Simulation summary

r²SCAN gives Ni₇PtAl₄ (Pm, no. 6) a mean Ni–neighbor distance (12 nearest neighbors) of 2.558 Å and a mean Pt–neighbor distance (12 nearest neighbors) of 2.595 Å.

r²SCAN gives Fe3Pt5CoNi (Pm) a mean Ni–neighbor distance (12 nearest neighbors) of 2.680 Å and a mean Co–neighbor distance (12 nearest neighbors) of 2.678 Å.

r²SCAN gives Ni₅Ru₃ (Amm2, no. 38) a mean Ni–neighbor distance (12 nearest neighbors) of 2.545 Å.

GGA-PBEsol gives IrNi₂RuCu₂ (C2/m, no. 12) a mean Ni–neighbor distance (12 nearest neighbors) of 2.559 Å and a mean Ru–neighbor distance (12 nearest neighbors) of 2.569 Å.